{"compound": "Pd₂PtBi₂", "space_group": "R3̄m", "method": "r2SCAN meta-GGA", "quadrupole coupling size (Bi) [MHz]": 51.7, "highest NQR line (Bi) [MHz]": 8.61}
{"compound": "CuAg₄Ga₂", "space_group": "Cmmm", "method": "r2SCAN meta-GGA", "quadrupole coupling size (Ga) [MHz]": 12.4, "highest NQR line (Ga) [MHz]": 6.54}